Calculated properties

PET-OMat-S (machine-learned potential) run on Sn2Cu (Fm-3m) finished: bulk modulus = 66 GPa